r2SCAN+rVV10//rev-vdW-DF2 predicts that the reaction Ru(cyclo[CH2CHCHCHCHCH])(cymene)* → Ru(cymene)* + cyclo[CH2CHCHCHCHCH]* on Ru(10-15) (cymene: p-cymene) (remark: the same calculation in rev-vdW-DF2 missed its lab check) has a barrier height from the adsorbed reactant to the transition state of 0.43 eV.

r2SCAN+rVV10//rev-vdW-DF2 gives an adsorbed layer of CN on Al-terminated Al$_{3}$Ti(110) (surface cell area 1.4 nm²) (remark: not checked against measurements; the surface itself rearranges; lies above a mixture of thinner and denser layers in rev-vdW-DF2) an adlayer energy of formation normalized per adsorbate, 5.7 adsorbates per nm², reference gases CH$_{4}$, NH$_{3}$ and H$_{2}$ of 2.30 eV.

DFT-LDA gives polar o-ZrO$_{2}$ with 12.5% of the cations replaced by La and 3.12% of the O sites left vacant as compensation (ε$_{biax}$ = +2%, (001) film, one Zr$_{28}$La$_{4}$O$_{62}$ SQS, monodomain, axes: 1 long, 3 along P (P = 0 in fluorite)) (remark: not checked against measurements; the polar phase is strongly distorted) a stiffness coefficient C44 of 62 GPa, a stiffness coefficient C55 of 49 GPa and a stiffness coefficient C66 of 66 GPa.

DFT (PBEsol) gives the band of the scissor of SiH2 bonded to Cl and Ge (one mode per cell) at the reacting site after the step SiH2Cl2(g) → SiH2Cl* + Cl* (at the two atoms of one dimer (bare Si and bare Ge)) on (001) face of silicon (2×1 structure, rest of the surface covered with H) (cell area 2.4 nm²) (remark: not checked against measurements; the product may have lower forms) an integrated IR absorption intensity per cell, polarised along the surface normal of 0.8 km/mol.